At the HSE03 level, a neutral Sb vacancy in Sn3Sb2As (I4/mmm) (30-atom cell) shows a N(E) within ~0.4 eV of EF of 0.418 states/eV per atom.
According to mTASK, the (110) surface plane of Mg3Y2Sc (P4/mmm, no. 123) (thickness t = 7.8 Å) has a N(E) within ~0.2 eV of EF of 0.922 states/eV per atom.
At the DFT-PBEsol level, Ag substituting for Pd (14-fold site) in Sc4IrPd3 (P4/mmm, no. 123) (site fraction 1/12) (remark: doubtful) shows a ΔE_sub of 1.30 eV.
At the DFT-PBEsol level, a sheet of WSnS2Se2 shows a N(E) within ~0.4 eV of EF of 0.331 states/eV per atom.
According to DFT (LDA), the (110) surface plane of RuPdAs (F-43m, no. 216) (thickness t = 12.1 Å) has a workfunction of 5.02 eV.
According to PET-OMat-S (machine-learned potential), Co3Rh2NiAl6 (Immm, no. 71) has an average volume per atom of 12.4 Å^3/atom.
According to DFT-r2SCAN, La8Ir3Te4Se (R-3m, no. 166) has an a of 8.698 Å and a unit-cell parameter c of 22.76 Å.
At the HISS level, NbOBr2 (C2, no. 5) shows a calculated bandgap energy of 2.29 eV.
At the DFT-HSE06 level, the (010) surface plane of RbNa2AuO2 (Pnnm, no. 58) (thickness t = 10.1 Å) shows an EA of 0.81 eV.
At the PET-OMat-S (machine-learned potential) level, the (010) surface plane of MgCdZn2Se4 (Cm, no. 8) (thickness t = 8.2 Å) shows a specific surface energy of 0.30 J/m2.
At the DFT-PBEsol level, the (110) surface plane of Rh3Ni7 (C2/m, no. 12) (thickness t = 13.8 Å) shows a workfunction of 4.90 eV.
According to BLYP, the (010) surface of Cs2PdAuO4 (Amm2) (7.8 Å film) (remark: doubtful: it includes the strain energy of another functional's geometry) has a specific surface energy of 0.17 J/m2.